DFT results

AgHg2AlS4 in I-4, no. 82 (temperature: 300) was studied in PBEsol, where its phonon thermal conductivity κph in the best heat-conducting direction at 300 K (Boltzmann transport, PBEsol functional) equals 0.69 W/(m·K), its average lattice thermal conductivity of the isotopically pure crystal at 300 K (BTE, PBEsol) equals 0.65 W/(m·K), its proportion of heat-carrying phonon scattering caused by 4-phonon interactions at 300 K (Peierls-Boltzmann equation, DFT-PBEsol) equals 34.3 %, its mean free path at which the normalised cumulative κph reaches 0.5 at 300 K in PBEsol BTE calculations equals 33.4 nm, its κL along a at 300 K (PBEsol, phonon BTE) equals 0.69 W/(m·K) and its lattice thermal conductivity along the b axis at 300 K from the Boltzmann transport equation with PBEsol equals 0.69 W/(m·K).